Computed values

[HSE] Al₇BN₈ (Cm), carbon atom occupying a boron lattice site (C_{B}), ordered alloy: shortest C–N separation, defect charge -2 = 1.52 Å, C off-site displacement, q = -2 = 0.93 Å